[harmonic phonons in HSE06 (as a correction to r²SCAN's)] Sr5Cr5O14 (R-3m, No. 166): HSE06 highest zone-center phonon frequency without the non-analytical correction = 912 cm^-1, wavenumber of the largest imaginary mode at the HSE06 level (written as negative, 0 if absent) = -574 cm^-1, lowest HSE06 optical phonon frequency at Γ (negative if imaginary) = -119 cm^-1, HSE06-calculated lowest vibrational frequency among modes that double the unit cell (negative for an unstable mode) = -574 cm^-1, upper limit of the phonon spectrum calculated with HSE06 = 962 cm^-1